Simulation summary

- hexagonal AlCdLa3S7 in P63, neutral missing S atom (VS) (site 1 of 3), 24-atom cell, from the pure elements: GGA-PBEsol formation enthalpy 3.83 eV
- tetragonal Pt2Hf2Sc in P4/mbm, neutral missing Pt atom (VPt), 30-atom cell, from the pure elements: HSE (remark: doubtful: it includes the strain energy of another functional's geometry) formation enthalpy 3.58 eV
- monoclinic Hf4S3Se4Te in Pm, neutral Li at an interstitial site (Li_i), 24-atom cell, from the pure elements: GGA-PBEsol (remark: doubtful: it includes the strain energy of another functional's geometry) formation enthalpy -1.52 eV
- orthorhombic NiCoTi2Si2 in Pmc21, neutral missing Ni atom (VNi), 24-atom cell, from the pure elements: r2SCAN+rVV10 (remark: doubtful: it includes the strain energy of another functional's geometry) formation enthalpy 2.63 eV
- orthorhombic GaZn3Sr4 in Pmm2, neutral missing Sr atom (VSr) (next to 4 Ga and 3 Zn), 32-atom cell, from the pure elements: HSE (remark: doubtful: it includes the strain energy of another functional's geometry) formation enthalpy 1.80 eV
- tetragonal Pt7CaSb2P2 in I4/mmm, neutral missing Sb atom (VSb), 24-atom cell, from the pure elements: r²SCAN formation enthalpy 2.37 eV
- SnZr4Se10, neutral missing Se atom (VSe) (site 4 of 5) in a sheet, 30-atom cell, from the pure elements: HSE (remark: doubtful: it includes the strain energy of another functional's geometry) formation enthalpy 1.06 eV
- orthorhombic AlIn4P4Sb in Imm2, neutral Al self-interstitial (Al_i), 30-atom cell, from the pure elements: r2SCAN+SOC (remark: doubtful: it includes the strain energy of another functional's geometry) formation enthalpy 3.02 eV
- tetragonal TiPd3La2Ge4 in P-4m2, neutral missing Pd atom (VPd) (4-fold site), 30-atom cell, from the pure elements: r2SCAN+rVV10 formation enthalpy 2.76 eV
- orthorhombic ScYN2 in Pmmm, neutral missing N atom (VN) (next to 2 Sc and 4 Y), 24-atom cell, from the pure elements: r²SCAN formation enthalpy 3.96 eV
- trigonal Bi4Mg5Sr in P-3m1, neutral antisite Mg on the Sr sublattice (MgSr), 40-atom cell, from the pure elements: GGA-PBEsol formation enthalpy 2.10 eV
- tetragonal Al6CoRh3Ru2 in I4/mmm, neutral missing Rh atom (VRh) (8-fold site), 24-atom cell, from the pure elements: SCAN+rVV10 (remark: doubtful: it includes the strain energy of another functional's geometry) formation enthalpy 3.47 eV
- rhombohedral In8As7Sb in R3, neutral antisite As on the In sublattice (AsIn) (site 2 of 4), 32-atom cell, from the pure elements: GGA-PBEsol formation enthalpy 0.66 eV
- hexagonal VNbTa4N6 in P-6, neutral antisite vanadium on the Ta sublattice (site 1 of 3), 36-atom cell, from the pure elements: PET-MAD-S 1.6 (machine-learned potential) formation enthalpy 0.21 eV
- CsLiI2 in Immm, neutral Cs vacancy, 32-atom cell, from the pure elements: PET-OMat-S (machine-learned potential) formation enthalpy 3.15 eV
- tetragonal Al6CuTa in P4/mmm, neutral antisite Al on the Ta sublattice (AlTa), 32-atom cell, from the pure elements: MACE-MPA-0 (machine-learned potential) formation enthalpy 1.18 eV
- InAl7As7Sb in Cm, neutral As vacancy (site 7 of 7), 48-atom cell, from the pure elements: GGA-PBEsol (remark: doubtful) formation enthalpy 3.79 eV
- monoclinic CuSeO4 (cupric selenate) in C2/c, neutral missing Cu atom (VCu), 36-atom cell, from the pure elements: HSE (remark: doubtful: it includes the strain energy of another functional's geometry) formation enthalpy 6.28 eV
- In2AlAs3 in P63mc, neutral In interstitial, 36-atom cell, from the pure elements: BLYP (remark: doubtful: it includes the strain energy of another functional's geometry) formation enthalpy 3.37 eV
- tetragonal AlFe14Si in P4/mmm, neutral missing Fe atom (VFe) (site 4 of 5), 32-atom cell, from the pure elements: r2SCAN+rVV10 (remark: doubtful: it includes the strain energy of another functional's geometry) formation enthalpy 2.34 eV
- tetragonal Al3InP2As2 in P-4m2, neutral antisite As on the Al sublattice (AsAl) (next to 2 As and 2 P), 32-atom cell, from the pure elements: PET-OMat-S (machine-learned potential) formation enthalpy 2.20 eV
- Sr2Pt3PdAl4 in P-4m2, neutral Pt-on-Al antisite (site 1 of 3), 30-atom cell, from the pure elements: MACE-MPA-0 (machine-learned potential) formation enthalpy 0.78 eV
- triclinic MoNbS2Se2 in P-1, neutral antisite Mo on the Se sublattice (MoSe) (next to 2 Mo and 1 Nb), 24-atom cell, from the pure elements: HSE (remark: doubtful: it includes the strain energy of another functional's geometry) formation enthalpy 3.82 eV
- hexagonal Zn6Zr2Ca in P6/mmm, neutral missing Zn atom (VZn), 27-atom cell, from the pure elements: GGA-PBEsol (remark: doubtful: the cell's symmetry or starting geometry may have kept it from a lower structure) formation enthalpy 1.67 eV
- Cs2HgF6 in Fm-3m, neutral Cs interstitial, 36-atom cell, from the pure elements: r²SCAN formation enthalpy -4.77 eV
- rhombohedral MoSiC2 in R3m, neutral missing Si atom (VSi), 28-atom cell, from the pure elements: r²SCAN formation enthalpy 3.46 eV
- rhombohedral VZrHfS6 in R3, neutral missing Hf atom (Va_Hf), 36-atom cell, from the pure elements: GGA-PBEsol (remark: doubtful: it includes the strain energy of another functional's geometry) formation enthalpy 6.48 eV
- tetragonal Ir3MoTi4 in I4/mmm, neutral missing Ti atom (VTi), 32-atom cell, from the pure elements: PET-OMAD-S (machine-learned potential) formation enthalpy 3.10 eV
- trigonal PtSn4S9Se in P3m1, neutral antisite Sn on the S sublattice (SnS) (site 5 of 9), 45-atom cell, from the pure elements: rVV10 formation enthalpy 1.14 eV
- tetragonal BiAgPd6 in P4/mmm, neutral antisite Ag on the Bi sublattice (AgBi), 32-atom cell, from the pure elements: PET-OMat-S (machine-learned potential) formation enthalpy 1.25 eV
- triclinic Ir3Sc5 in P-1, neutral missing Ir atom (VIr) (9-fold site), 32-atom cell, Sc-rich: PET-OMAD-S (machine-learned potential) formation enthalpy 0.57 eV
- tetragonal AlAu2La2 in P4/mbm, neutral missing Au atom (VAu), 30-atom cell, from the pure elements: r²SCAN formation enthalpy 1.68 eV